Calculated properties

LAK on r²SCAN geometries gives a Zn atom (bonded to 4 O; 2.72 Å from the defect) at an O vacancy (charge +2; the missing O was bonded to 2 In and 2 Zn; nearest metals Zn at 2.3 Å, In at 2.4 Å, In at 2.4 Å, Zn at 2.7 Å and In at 3.8 Å) in amorphous In-Zn oxide (In:Zn = 5:1) (remark: such values missed their lab check; a learned potential made the glass; the sign means little, as η is near 1) a quadrupole coupling C_Q of ⁶⁷Zn of 31.6 MHz.
DFT (r2SCAN) gives W substituting for Ni at the Σ11 (113)[1-10] symmetric tilt grain boundary in fluorite NiSi2 (substituting on the most compressed Ni site, one solute atom per 0.72 nm²) (remark: not checked against measurements) a segregation energy from a substitutional site in bulk NiSi2 (negative if bound) of 0.47 eV.
all-electron r²SCAN ΔSCF on r²SCAN+rVV10 geometries predicts that an N atom (bonded to 2 H and C) of gaseous isopropylamine (iPrNH2) (isolated molecule) has a core-level N 1s binding-energy shift (relative to N bonded to 3 H in gaseous NH3) of -0.83 eV.
RPBE predicts that F_1 on W(100) (remark: the same calculation in r2SCAN+rVV10 missed its lab check on barriers) has a hopping diffusion barrier in the easiest direction of 0.182 eV and a hopping diffusion barrier in the second easiest direction of 0.394 eV.
RPBE ΔSCF on r²SCAN+rVV10 geometries predicts that an F atom (bonded to Pt of the surface; F-surface Pt 1.95 Å) of reacted ClF3 (split into ClF (on Pt) and 2 × F (on Pt)) on bare Pt(111) slab (coverage 0.94 per nm²) (remark: not checked against measurements; other products may be lower) has a core-level F 1s binding-energy shift (relative to F bonded to Cl in gaseous ClF3, a mean over 3 such atoms, after adding the adsorbate-free surface's work function) of -6.01 eV.
RPBE//r²SCAN+rVV10 gives the etch step F2(g) → F (on a further Si) + F (on its neighbour Si), with the surface's Si-Si and Si-Si parted, and Si-Si formed (the first reaction of F2 near the Si-Si back bond of (*Si)2(*SiH)SiH) on Si(100)-(2×1), with one H on each dimer atom (1.18 nm² cell) (remark: not checked against measurements) a reaction energy (from the separated reactants to the product) of -5.22 eV.
LAK on r²SCAN geometries predicts that an H atom (neighbours Ga at 1.58 Å (which has 3 O), Ga at 1.75 Å (3 O); nearest O at 2.37 and 2.58 Å) at an O vacancy holding one H (charge +1; as H on metal; the missing O was bonded to 3 Ga; nearest metals Ga at 1.5 Å, Ga at 1.9 Å, Ga at 3.4 Å, Ga at 3.6 Å and Ga at 3.6 Å) in amorphous In-Ga-O with In:Ga = 1:5 (remark: such values missed their lab check, which had only other elements; a learned potential made the glass; includes a lasting rearrangement of the glass) has a quadrupole coupling C_Q of ²H of 0.100 MHz and a field-gradient asymmetry η of 0.20.
PBEsol ΔSCF on r²SCAN+rVV10 geometries predicts that a C atom (in C5H7O2, which has no bond to the surface; bonded to O and 2 C; one of 2 alike) of reacted acetylacetone (enol) (split into C5H7O2 (with no bond to the surface) and H (on O)) on hydroxyl-covered MgO(111) bearing 13.1 bridge-bonded OH per nm² (coverage 1.09 per nm²) (remark: other products may be lower; less sure, as electrons probably drifted into a level that the hole pulls down) has a core-level C 1s binding energy (from the vacuum level of the adsorbate-free surface, calibrated to one measured line) of 290.16 eV.
rev-vdW-DF2 gives the band of the symmetric Si-F stretch of F bonded to Si (one mode per cell) at the reacting site before the step F* + SiF3* → SiF4 (earlier: SiF4 dissociates at its bond to F) on bare iridium (111) substrate (1.0 nm² cell) (remark: such values missed their lab check in r2SCAN+rVV10) a harmonic wavenumber of 771 cm-1.
PBEsol on rescaled r²SCAN geometries gives brittle cleavage parallel to the (111) crystallographic plane of CdS [No. 216] (with a stepped cut in a cell of 8.31 × 8.31 Å at 60°) (remark: not checked against measurements; may depend on the slab's thickness) a relaxed work of separation (both faces together, for the lowest structure found in r2SCAN) of 1.145 J/m².
HSE06 on r²SCAN geometries predicts that a Ga atom (bonded to 4 O; 3.64 Å from the defect) at an O vacancy (charge +2; the missing O was bonded to 3 In; nearest metals In at 2.2 Å, In at 2.3 Å, In at 2.4 Å, Ga at 3.6 Å and Ga at 3.8 Å) in amorphous In-Ga-O with In:Ga = 3:1 (remark: such values missed their lab check; a learned potential made the glass; includes a lasting rearrangement of the glass; the sign means little, as η is near 1) has a quadrupole coupling C_Q of ⁷¹Ga of -12.9 MHz.
DFT (r2SCAN) predicts that an O vacancy with added Cl near the interface of orthorhombic HfO2(100) on amorphous SiO2 (0.7 Å into the orthorhombic HfO2 from interface 1) (remark: one site in one model; a lower state of another sort isn't counted; not checked against measurements) has a passivation reaction energy (negative if exothermic) exchanging atoms with Cl2 molecules (Fermi level at mid-gap of orthorhombic HfO2) of -1.05 eV and a passivation reaction energy (negative if exothermic) from HCl, releasing 1/2 H2 (Fermi level at mid-gap of orthorhombic HfO2) of -0.08 eV.
HSE06 on r²SCAN geometries gives an In atom (bonded to 6 O at 2.15 to 2.30 Å) in amorphous In-Zn-O with In:Zn = 1:2 (defect-free, quenched sample 3) (remark: such values missed their lab check, which had only other elements; a learned potential made the glass) a quadrupole coupling C_Q of ¹¹⁵In of 117 MHz.
optB88-vdW//rev-vdW-DF2 predicts that the elementary step AlH3(N(CH3)3)* → AlH3* + N(CH3)3* over the Al/Ru-terminated RuAl(110) slab (remark: the same calculation in rev-vdW-DF2 missed its lab check; it probably has a faster way to split) has an activation barrier from the adsorbed reactant of 0.71 eV and an energy of the transition state relative to the gas-phase reactant of -2.86 eV.
r²SCAN+rVV10 gives O adsorbed on clean Ta(110), coverage 19.6 nm⁻² (0.92 nm² cell) (remark: a rebuilt layer, which a real surface needn't reach) a mean Bader charge (added O bonded to 5 Ta, with at least one of those over 0.6 Å above it) of -1.37 e and a mean O-Ta bond length (added O bonded to 5 Ta, with at least one of those over 0.6 Å above it) of 2.143 Å.
DFT (r2SCAN) predicts that a Ga atom (bonded to 3 O and 1 H; to 4 O without the defect; 1.71 Å from the defect) at an O vacancy holding one H (charge +1; as H on metal; the missing O was bonded to 3 Ga; nearest metals Ga at 1.9 Å, Ga at 1.9 Å, Ga at 2.2 Å, Ga at 3.2 Å and Ga at 3.4 Å) in glassy Ga2O3 (remark: such values missed their lab check; a learned potential made the glass) has a quadrupole coupling C_Q of ⁷¹Ga of 19.0 MHz and a field-gradient asymmetry η of 0.51.
r²SCAN ΔSCF on r²SCAN+rVV10 geometries gives a C atom (in CH3In; bonded to 3 H and In) of reacted InMe3 (split into CH3ClIn (with Cl from the slab, on Si) and C2H6 (with no bond to the surface)) on Si0.5Ge0.5(100)-(2×1), with one Cl on each dimer atom (coverage 0.82 per nm²) (remark: not checked against measurements; one random arrangement of the alloy; other products may be lower) a core-level C 1s binding-energy shift (relative to C bonded to 3 H and In in gaseous InMe3) of -0.57 eV, an initial-state part of the C 1s shift (relative to C bonded to 3 H and In in gaseous InMe3) of 1.18 eV and a final-state (screening) part of the C 1s shift (relative to C bonded to 3 H and In in gaseous InMe3) of -1.75 eV.
r²SCAN-D4//ωB97X-D3(BJ) predicts that gaseous Y(NH2)(NEtMe)2 (name: amidobis(ethylmethylamido)yttrium) (remark: not checked against measurements) has a vertical ionization energy of 6.65 eV, an adiabatic ionization energy (the cation is rearranged) of 6.42 eV, an adiabatic electron affinity of 0.44 eV and an anion vertical detachment energy of 0.68 eV.
PW6B95-D3(BJ)//ωB97X-D3(BJ) predicts that an intermediate of the gas-phase ligand exchange Sc(MeCp)3 + AlCl3 → Sc(MeCp)2Cl + Al(MeCp)Cl2 (singlet, with both the old and the new bonds) (remark: not checked against measurements) has an enthalpy at 298 K relative to the separated reactants of -158.2 kJ/mol.
r²SCAN+rVV10 gives one CO molecule in amorphous GeSe2 (remark: not checked against measurements; a learned potential made the glass; in some cells a lower path may be missing, or counted from a lower form of the glass, or one of the path's saddles is unconfirmed, so the barrier may be too low, or what the saddle joins is unconfirmed, or the top is approximate, as no saddle converged) a barrier to diffusion (highest point of the easiest path through the glass, relative to the lowest site, median over 5 cells) of 0.76 eV and a barrier to diffusion with zero-point energy (highest point of the easiest path through the glass, relative to the lowest site, median over 5 cells) of 0.76 eV.
TASK on r²SCAN geometries gives heavily oxygen-doped 3C-SiC (F-43m, doping concentration 1.5×10²¹ cm⁻³, 3.12% Si-site substitution) (periodic array of neutral dopants, at the undoped r2SCAN lattice, site symmetry mm2, no spin-orbit coupling) (remark: not checked against measurements) a dopant scattering potential for electrons (rms matrix element times cell volume, between states 1.44 Å⁻¹ apart and 0.00 eV from the band edge) of 30 eV Å³.
DFT (r2SCAN) predicts that a nitrogen-on-oxygen substitution in cubic Y2O3 (charge +4, C1 symmetry, local vibrational mode: the 2nd highest of 3, an asymmetric O-N-O stretch) (remark: its lab check passed, but had no case like this) has a harmonic wavenumber of 907 cm-1 and a harmonic wavenumber (¹⁵N in place of ¹⁴N at the defect's N) of 889 cm-1.
PBEsol on HSE06 geometries predicts that the complex formed by a magnesium-on-gallium substitution and an oxygen-on-phosphorus substitution in zinc-blende GaP [No. 216] (charge -1, spin 1/2, about Cs symmetry, nucleus: P with 4 Ga at 2.35 to 2.37 Å, 2.36 Å from the atom with the most spin, mean of 2 alike) (remark: the isotropic part lacks core polarization; in a test radical the isotropic part was over 25% off the all-electron value) has an isotropic ³¹P hyperfine coupling a of 96.9 MHz and an axial ³¹P hyperfine coupling b (A∥ = a + 2b) of 15.3 MHz.
r²SCAN+rVV10 gives the ligand transfer F* + Si(CH3)3(NMe2) → NMe2* + SiF(CH3)3, which hands NMe2 to a top Al atom (originally bonded to 5 F) on surface site with coordination number 5 on α-AlF3(01-12) (1.92 nm² cell) a zero-point correction to the activation barrier (from the adsorbed state) of -0.02 eV, a zero-point correction to the transition-state energy (relative to the separated reactants) of -0.03 eV and a zero-point correction to the adsorption energy before reaction of -0.01 eV.
r²SCAN+rVV10//rev-vdW-DF2 predicts that the reaction Ru(C2H5)Cp(CO)2* → Ru(C2H5)(CO)2* + (Cp)* on Ru(0001) precovered with 5.0 C2H5 per nm² (1.59 nm² cell) (remark: the same calculation in rev-vdW-DF2 missed its lab check on clean surfaces' barriers; the layer rearranges into a higher form than its reference, and a lower one may exist; the search may have missed a lower arrangement of the layer; only an estimate, as no saddle converged; it binds differently on the clean surface; the clean surface's value is doubtful) has an energy of the transition state less that on the clean surface, both relative to the gas of 3.25 eV.
PBEsol on r²SCAN geometries predicts that one impact of a neutral 5 eV H atom on bare amorphous Al2O3 (incident along the normal, on a line that passes 0.79 Å from O 0.6 Å below the top and 0.88 Å from Al 1.2 Å below the top, slab at 0 K, at the moment of the greatest force on the projectile) (remark: not checked against measurements; one trajectory, not a mean; a learned potential made the glass) has a potential energy (relative to the slab at rest and the projectile far away) of 3.97 eV.
ωB97X-D3(BJ) gives gaseous Co(acac)(C2H4)⁺ (quartet, cation of: (acetylacetonato)(ethylene)cobalt) a Hirshfeld charge on the Co atom of 0.57 e, a Hirshfeld charge on the acetylacetonato ligand of 0.07 e, a Hirshfeld charge on the ethylene ligand of 0.36 e, a Hirshfeld spin population on the Co atom of 2.67, a Hirshfeld spin population on the acetylacetonato ligand of 0.29 and a Hirshfeld spin population on the ethylene ligand of 0.04.
PBE0-D3(BJ)//ωB97X-D3(BJ) predicts that the gas-phase dissociative electron attachment e⁻ + MgCp(iPr) → Mg(iPr)⁻ + Cp (remark: not checked against measurements) has a thermochemical threshold energy at 0 K of 2.58 eV.
HSE06 on r²SCAN geometries gives heavily cadmium-doped SiGe (F-43m, 1.5×10²¹ dopant atoms/cm³ on 6.25% of the germanium sites) (ordered alloy, periodic array of neutral dopants, at the undoped r2SCAN lattice, no spin-orbit coupling) (remark: not checked against measurements) an energy of the conduction valley at L relative to the band edge (undoped host) of 0.426 eV.
DFT (r2SCAN) gives PtAl2 [No. 225] (fluorite-type structure, in shear on (001) along [100], other stresses relaxed) (remark: past the first instability in r2SCAN) a true shear stress (at 8.8% shear strain) of 3.29 GPa.
hybrid DFT (HSE06) predicts that the C_Si–F complex near the interface between SiO2 and the polar faces of 4H-SiC (5.8 Å into the 4H-SiC from interface 1, the Si face, (0001), of 4H-SiC against SiO2) (remark: one site in one model; a metastable level; includes a wider rearrangement of the stack; this method missed its lab check) has a transition level above valence band of 4H-SiC (+3/+2) of 1.01 eV and a transition level above valence band of 4H-SiC (+2/+1) of 0.67 eV.
LAK on r²SCAN geometries predicts that InSb (F-43m) with S replacing 1.56% of the Sb atoms (2.3×10²⁰ cm⁻³) (periodic array of neutral dopants, at the undoped r2SCAN+rVV10 lattice, no spin-orbit coupling) (remark: not checked against measurements) has a shift of the valence band edge on doping (aligned at the host's cores) of -0.031 eV, a spectral weight kept by the valence band edge of 97 %, a share of the valence band edge on S of 0.3 %, a shift of the conduction band edge on doping (aligned at the host's cores) of -0.144 eV, a spectral weight kept by the conduction band edge of 85 % and a share of the conduction band edge on S of 1.7 %.